With r2SCAN+rVV10, we obtain for Al2Co3Fe [P-3m1] an E_form of -0.41 eV per atom.
Calculations on Zn2TeO5 [C2/c] with r2SCAN yield a lattice contribution to the thermal conductivity along a at room temperature (Boltzmann transport, r2SCAN functional) of 3.28 W/m·K, a b-axis κ_l at room temperature obtained by solving the BTE with the r²SCAN functional of 2.55 W/m·K, a c-axis lattice thermal conductivity at room temperature from the Boltzmann transport equation with r2SCAN of 4.01 W/m·K, a mean free path above which phonons carry half of the heat at room temperature (Boltzmann transport, r²SCAN) of 12.2 nm, a direction-averaged phonon thermal conductivity of the isotopically pure crystal at room temperature from the Boltzmann transport equation with r2SCAN of 3.34 W/m·K and a relative weight of four-phonon processes in the scattering of heat-conducting phonons at room temperature (r2SCAN Boltzmann transport) of 16.8 %.